According to PBE+D3(BJ), sulfur substituting for bromine (1-fold site) in Br4Ti (space group C2/c) (4.17% S) has a total magnetic moment per cell of 1 μB and a largest on-site spin moment of 0.412 μB.
At the PBE level, silver substituting for cadmium in CdMgSTe (space group P3m1) (under +1% of biaxial strain in the (0001) plane (on the ordered crystal's own axes), 25% Ag) (remark: doubtful) shows a total magnetic moment per cell of 0.129 μB and a largest on-site spin moment of 0.027 μB.
At the PBE level, Ag substituting for Cu in Cu2FeSnS4 (space group Fmm2) (1 in 8) shows a total magnetic moment per cell of 0.000 μB and a largest on-site spin moment of 2.930 μB.
At the LDA level, bismuth substituting for tin in Se6Sn2Ti (space group P-3m1) (1 in 8) (remark: doubtful) shows a total magnetic moment per cell of 0.003 μB and a largest on-site spin moment of 0.000 μB.
At the r2SCAN level, a neutral aluminum monovacancy in cubic AlN (space group F-43m) (54-atom cell) shows a total magnetic moment per cell of 3 μB and a largest on-site spin moment of 0.480 μB.
At the r2SCAN level, nitrogen substituting for oxygen (site 1 of 2) in LiNaNb2O6 (space group R3) (1 in 24) shows a total magnetic moment per cell of 1 μB and a largest on-site spin moment of 0.610 μB.
According to LDA, a neutral nitrogen monovacancy in Ca2N2Zn (space group I4/mmm) (25-atom cell) (remark: doubtful) has a total magnetic moment per cell of 0.268 μB and a largest on-site spin moment of 0.034 μB.
According to r2SCAN, boron substituting for carbon (site 1 of 6) in C6Si5Sn (space group P3m1) (1 in 18) (remark: doubtful) has a total magnetic moment per cell of 0.202 μB and a largest on-site spin moment of 0.038 μB.
At the PBE level, a neutral magnesium monovacancy (site 2 of 3) in Mg3O7Zn4 (space group R3m) (42-atom cell) (remark: doubtful: the moment doesn't fit the electron count, so bands are partly filled on this k-mesh) shows a total magnetic moment per cell of 1.809 μB and a largest on-site spin moment of 0.368 μB.
According to PBEsol, neutral antisite silver on the sulfur sublattice (6-fold site) in AgCrS2 (space group R3m) (28-atom cell) (remark: doubtful: the moment doesn't fit the electron count, so bands are partly filled on this k-mesh) has a total magnetic moment per cell of 20.66 μB and a largest on-site spin moment of 2.613 μB.
According to TPSS, a neutral Ge vacancy in GeSi2N4 (space group Cc) (28-atom cell) has a total magnetic moment per cell of 4 μB and a largest on-site spin moment of 0.508 μB.
At the PBEsol level, zinc substituting for aluminum in AlNbO4 (space group Pnc2) (1 in 4) (remark: doubtful) shows a total magnetic moment per cell of 1 μB and a largest on-site spin moment of 0.295 μB.
According to SCC-DFTB+LJ (tight binding), a neutral single vacancy (site 2 of 2) in C (space group R-3m) (36-atom cell) (remark: doubtful: the moment doesn't fit the electron count, so bands are partly filled on this k-mesh) has a total magnetic moment per cell of 1.548 μB and a largest on-site spin moment of 0.390 μB.
At the PBEsol level, Zn substituting for In (site 1 of 2) in In2GaAl2P5 (space group R3m) (1 in 8) (remark: doubtful: the moment doesn't fit the electron count, so bands are partly filled on this k-mesh) shows a total magnetic moment per cell of 0.518 μB and a largest on-site spin moment of 0.037 μB.
At the r2SCAN level, a neutral silicon monovacancy (site 2 of 4) in C2SiTi (space group P1) (48-atom cell) (remark: doubtful: the moment doesn't fit the electron count, so bands are partly filled on this k-mesh) shows a total magnetic moment per cell of 1.663 μB and a largest on-site spin moment of 0.434 μB.
According to r2SCAN, a neutral C vacancy (4-fold site) in PbSi4C5 (space group I-4) (30-atom cell) has a total magnetic moment per cell of 2 μB and a largest on-site spin moment of 0.130 μB.
At the LDA level, a neutral hafnium monovacancy (site 1 of 2) in BaHf3O9Sr2 (space group P4/mmm) (30-atom cell) (remark: doubtful: the moment doesn't fit the electron count, so bands are partly filled on this k-mesh) shows a total magnetic moment per cell of 3.893 μB and a largest on-site spin moment of 0.559 μB.
At the r2SCAN level, bismuth substituting for titanium in Mn2O6SnTi (space group R3) (1 in 4) shows a total magnetic moment per cell of 1 μB and a largest on-site spin moment of 4.146 μB.
According to r2SCAN, a neutral titanium monovacancy (6-fold site) in BiNaO6Ti2 (space group R3) (30-atom cell) has a total magnetic moment per cell of 2 μB and a largest on-site spin moment of 0.722 μB.
At the PBE level, carbon substituting for nitrogen (site 7 of 8) in Ge3N8Si3 (space group Pm) (1 in 16) shows a total magnetic moment per cell of 1 μB and a largest on-site spin moment of 0.229 μB.
At the LDA level, a neutral arsenic monovacancy in AlAsGaP (space group R3m) (28-atom cell) shows a total magnetic moment per cell of 0.943 μB and a largest on-site spin moment of 0.387 μB.
At the LDA level, a neutral Sn vacancy in SnSi3C4 (space group P-43m) (64-atom cell) shows a total magnetic moment per cell of 2 μB and a largest on-site spin moment of 0.240 μB.
At the PBEsol level, phosphorus substituting for selenium (next to 3 Cd and 1 Mn) in CdMnSe2 (space group Cm) (1 in 16) shows a total magnetic moment per cell of 1 μB and a largest on-site spin moment of 4.011 μB.
According to PBE, Ge substituting for N (next to 4 Al and 2 Sc) in ScAlN2 (space group C2/m) (1 in 16) (remark: doubtful) has a total magnetic moment per cell of 0.332 μB and a largest on-site spin moment of 0.177 μB.